DFT results

At the r2SCAN+rVV10 level, BaAgSb(10-10) (P6₃/mmc) on top of nickel tungstate (010) (P2/c) shows a work of separation of 0.54 J/m², a shortest distance across of 2.38 Å and an interface dipole of -0.66 eV. According to r2SCAN+rVV10, HoHg(100) (Pm-3m) on top of indium nitride (10-10) (P6₃mc) (remark: this method failed a lab check: work of separation) has a work of separation of 3.17 J/m². According to r2SCAN+rVV10, lanthanum hafnate (110) (Fd-3m) on top of Cu₃VS₄(110) (P-43m) has a work of separation of 0.82 J/m², a shortest distance across of 1.88 Å and an interface dipole of -0.87 eV. According to r2SCAN+rVV10, indium phosphide (110) (F-43m) on top of cadmium telluride (110) (F-43m) has a work of separation of 0.50 J/m², a shortest distance across of 2.49 Å and an interface dipole of 0.16 eV. At the r2SCAN+rVV10 level, P42/mnm RuO2(101) on P-3m1 La2O3(0001) (remark: this method failed a lab check: work of separation) shows a work of separation of 1.49 J/m². At the r2SCAN+rVV10 level, Pd₇Se₂(001) (P2₁/c) on top of SrGa₄(101) (I4/mmm) shows a work of separation of 3.06 J/m², a shortest distance across of 2.40 Å and a contact potential of 0.40 eV. According to r2SCAN+rVV10, pentatungsten trisilicide (110) (I4/mcm) on top of tungsten mononitride (0001) (P-6m2) has a work of separation of 6.24 J/m², a shortest distance across of 2.56 Å and a contact potential of -0.66 eV. According to r2SCAN+rVV10, F-43m AlP(110) on I-42d AgAlS2(110), fit 2 has a work of separation of 0.86 J/m², a shortest distance across of 2.28 Å and an interface dipole of -0.40 eV. According to r2SCAN+rVV10, Zr₂Ni(211) (I4/mcm) on top of indium(110) (I4/mmm) has a work of separation of 2.97 J/m², a shortest distance across of 2.58 Å and a contact potential of -0.03 eV. According to r2SCAN+rVV10, niobium(111) (Im-3m) on top of indium monoselenide (0001) (P6₃/mmc) (remark: this method failed a lab check: work of separation) has a work of separation of 2.39 J/m². At the r2SCAN+rVV10 level, the diamond-type carbon(111)/barium(110) interface (remark: this method failed its lab check) shows a work of separation of 1.47 J/m², a work of adhesion (at most twice the metal's surface energy) of 0.80 J/m² and a contact angle of 0 degrees. According to r2SCAN+rVV10, the TaN-terminated ditantalum nitride (−12−11)/lead(001) interface has a work of separation of 1.81 J/m², a work of adhesion (at most twice the metal's surface energy) of 0.93 J/m², a contact angle of 0 degrees and a spacing of 2.35 Å. At the r2SCAN+rVV10 level, nickel monosilicide (111) (Pnma) on top of molybdenum ditelluride (0001) (P6₃/mmc) (remark: this method failed a lab check: work of separation) shows a work of separation of 1.08 J/m². At the r2SCAN+rVV10 level, Pm-3m NiAl(111) on Pnma Sr2Si(100) (remark: this method failed a lab check: work of separation) shows a work of separation of 1.90 J/m². At the r2SCAN+rVV10 level, the Nb-terminated Nb₂AlC(0001)/bismuth(0001) interface shows a work of separation of 1.86 J/m², a work of adhesion (at most twice the metal's surface energy) of 0.62 J/m², a contact angle of 0 degrees and a spacing of 2.47 Å. At the r2SCAN+rVV10 level, NiAl(110) on LaGaO3(120) (orthorhombic perovskite structure) (remark: this method failed its lab check) shows a work of separation of 1.02 J/m², a work of adhesion (at most twice the metal's surface energy) of 1.02 J/m² and a contact angle of 119 degrees.